compound & system & method & remark & energy change on desorption of the etch product [eV] \\
\hline
(101̄0) surface of LaCl₃ & reaction LaI* + 2 Cl* → La vacancy + LaCl2I(g) at a top La atom (originally bonded to 8 Cl), 1.96 nm² cell & RPBE//r²SCAN+rVV10 & not checked against measurements & 2.22 \\
five-coordinate site of α-AlF₃(011̄2) & reaction Al(C2H5)* + 2 F* → Al vacancy + AlF2(C2H5)(g) at a top Al atom (originally bonded to 5 F), 1.92 nm² cell & RPBE//r²SCAN+rVV10 & not checked against measurements; a state may be metastable & 2.05 \\
NiCl2(10-14) & reaction Ni(Me2amd)2* → Ni vacancy + Ni(Me2amd)2(g) (Me2amd = N,N'-dimethylacetamidinate) at a top Ni atom (originally bonded to 5 Cl), 1.44 nm² cell & rev-vdW-DF2//r²SCAN+rVV10 & not checked against measurements; its electronic state is in doubt & 2.45 \\
fluorinated β-Ga2O3(010), with 11.6 F per nm² & reaction Ga(CH3)3* → Ga vacancy + Ga(CH3)3(g) at a top Ga atom (originally bonded to 3 F and 2 O), 1.37 nm² cell & rev-vdW-DF2//r²SCAN+rVV10 & not checked against measurements; a state may be metastable; the surface is metastable, as it has a lower form & 2.34 \\
β-ZrF₄(100) slab & reaction Zr(hfac)3* + F* → Zr vacancy + ZrF(hfac)3(g) at a top Zr atom (originally bonded to 6 F), 1.54 nm² cell & RPBE//r²SCAN+rVV10 & not checked against measurements; a state may be metastable; crowded by its periodic images & -3.28 \\
HfF4(100) & reaction Hf(CF3COO)2* + 2 F* → Hf vacancy + HfF2(CF3COO)2(g) at a top Hf atom (originally bonded to 6 F), 1.52 nm² cell & r²SCAN+rVV10 & not checked against measurements & 4.71 \\
fluorinated (101̄0)-oriented wurtzite ZnO, fluorine areal density 11.9×10¹⁴ cm⁻² & reaction Zn(N2H4)2* + 2 F* → Zn vacancy + ZnF2(N2H4)2(g) at a top Zn atom (originally bonded to 4 F and 1 O), 1.34 nm² cell & HSE06-D3(BJ)//r²SCAN+rVV10 & not checked against measurements; a state may be metastable; the surface is metastable, as it has a lower form & 3.32 \\
fluorinated α-Al2O3(0001), with 15.3 F per nm² & reaction Al(NMe2)3* → Al vacancy + Al(NMe2)3(g) at a top Al atom (originally bonded to 3 O and 3 F), 1.37 nm² cell & rev-vdW-DF2//r²SCAN+rVV10 & not checked against measurements; the last uptake includes an O atom's return to its site & 0.82 \\
δ-ZnCl2(100) & reaction Zn(N2H4)* + 2 Cl* → Zn vacancy + ZnCl2(N2H4)(g) at a top Zn atom (originally bonded to 4 Cl), 1.82 nm² cell & rev-vdW-DF2//r²SCAN+rVV10 & not checked against measurements & 2.11 \\
clean Y₂O₃(111), bixbyite (D5_3) structure & reaction Y(HCOO)3* + 3 H* (on O) → Y vacancy holding 3 H + Y(HCOO)3(g) at a top Y atom (originally bonded to 5 O), 1.94 nm² cell & RPBE//r²SCAN+rVV10 & not checked against measurements; a state may be metastable & 3.07 \\
β-PbF₂(111) slab & reaction Pb(hfac)* + F* → Pb vacancy + PbF(hfac)(g) at a top Pb atom (originally bonded to 7 F), 1.35 nm² cell & r²SCAN+rVV10 & not checked against measurements; the vacancy's form may be peculiar to r2SCAN+rVV10 & 2.96 \\
fluorinated monoclinic HfO2(-111), with 18.3 F per nm² & reaction Hf(acnac)2* + 2 F* → Hf vacancy + HfF2(acnac)2(g) (acnac = 4-iminopent-2-en-2-olate) at a top Hf atom (originally bonded to already come out onto the surface, 6.3 Å from its site, and has 6 F), in a rebuilt form of the surface, 1.31 nm² cell & ωB97M-V//r²SCAN+rVV10 & not checked against measurements; the surface has many rebuilt forms, and lower ones may exist; the surface is metastable, as it has a lower form & 4.39 \\
(101̄4) surface of MnCl₂ & reaction Mn(py)* + 2 Cl* → Mn vacancy + MnCl2(py)(g) (py = pyridine) at a top Mn atom (originally bonded to 5 Cl), 1.58 nm² cell & RPBE//r²SCAN+rVV10 & not checked against measurements & 0.76 \\
(110) surface of MgF₂ & reaction MgCl* + F* → Mg vacancy + MgFCl(g) at a top Mg atom (originally bonded to 5 F), 1.58 nm² cell & rev-vdW-DF2//r²SCAN+rVV10 & not checked against measurements; a state may be metastable & 4.38 \\
F-covered monoclinic ZrO₂(1̄11), 18.0 F atoms/nm² & reaction ZrH4* → Zr vacancy + ZrH4(g) at a top Zr atom (originally bonded to already come out onto the surface, 6.4 Å from its site, and has 6 F), in a rebuilt form of the surface, 1.33 nm² cell & RPBE//r²SCAN+rVV10 & not checked against measurements; includes a rearrangement of the surface; the surface has many rebuilt forms, and lower ones may exist; the surface is metastable, as it has a lower form & 1.79 \\
(010) surface of YF₃ & reaction Y* + 3 F* → Y vacancy + YF3(g) at a top Y atom (originally bonded to 8 F), 1.66 nm² cell & rev-vdW-DF2//r²SCAN+rVV10 & not checked against measurements & 5.60 \\
sixfold-coordinated site on ScF₃(100) & reaction Sc(CH3)* + 2 F* → Sc vacancy + ScF2(CH3)(g) at a top Sc atom (originally bonded to 6 F), 1.62 nm² cell & r²SCAN+rVV10 & not checked against measurements; includes a rearrangement of the surface; the vacancy's form may be peculiar to r2SCAN+rVV10 & 4.53 \\
(001) surface of CuCl₂ & reaction Cu(CH3CN)* + 2 Cl* → Cu vacancy + CuCl2(CH3CN)(g) at a top Cu atom (originally bonded to 4 Cl), 1.67 nm² cell & rev-vdW-DF2//r²SCAN+rVV10 & not checked against measurements; a lower magnetic state may exist; a state may be metastable; another spin state is close in energy; includes a change of distant moments; its electronic state is in doubt & 2.36 \\
fluorinated bixbyite In2O3(111), with 3.4 F per nm² & reaction In(NH3)2* + 3 F* → In vacancy + InF3(NH3)2(g) at a top In atom (originally bonded to 3 O and 3 F), 1.78 nm² cell & r²SCAN+rVV10 & not checked against measurements; a state may be metastable & 3.54 \\
(101̄4) surface of MgCl₂ & reaction Mg(THF)2* + 2 Cl* → Mg vacancy + MgCl2(THF)2(g) at a top Mg atom (originally bonded to 5 Cl), 1.56 nm² cell & RPBE//r²SCAN+rVV10 & not checked against measurements; a state may be metastable & 0.36 \\
(011̄2) GaF₃ at the fivefold site & reaction GaI2* + F* → Ga vacancy + GaFI2(g) at a top Ga atom (originally bonded to 5 F), 2.01 nm² cell & r²SCAN+rVV10 & not checked against measurements; a state may be metastable & 3.79 \\
(011̄2) surface of InF₃ & reaction In(OCH3)* + 2 F* → In vacancy + InF2(OCH3)(g) at a top In atom (originally bonded to 6 F), 1.17 nm² cell & ωB97M-V//r²SCAN+rVV10 & not checked against measurements & 5.09 \\
bare rutile SnO2(110) & reaction Sn(OCH3)4* + 4 H* (on O) → Sn vacancy holding 4 H + Sn(OCH3)4(g) at a top Sn atom (originally bonded to 5 O), 1.29 nm² cell & HSE06-D3(BJ)//r²SCAN+rVV10 & not checked against measurements; a state may be metastable; sensitive to the slab's thickness & 3.44 \\
amorphous AlOF & reaction AlCl3* → Al vacancy + AlCl3(g) at a top Al atom (originally bonded to 4 F and 2 O), in a rebuilt form of the surface, 1.39 nm² cell & r²SCAN+rVV10 & not checked against measurements; a state may be metastable; one site of one small amorphous model & 4.75 \\
(100)-oriented MgO with a clean surface & reaction Mg(CF3COO)2* + 2 H* (on O) → Mg vacancy holding 2 H + Mg(CF3COO)2(g) at a top Mg atom (originally bonded to 5 O), 1.41 nm² cell & HSE06-D3(BJ)//r²SCAN+rVV10 & not checked against measurements; a state may be metastable & 3.82 \\
CoCl₂(101̄4) with a single extra CoCl₂ formula unit & reaction Co(CH3)2* → Co(CH3)2(g) at the added Co atom (originally bonded to 4 Cl), 1.49 nm² cell & RPBE//r²SCAN+rVV10 & not checked against measurements; another spin state is close in energy; its electronic state is in doubt & 1.34 \\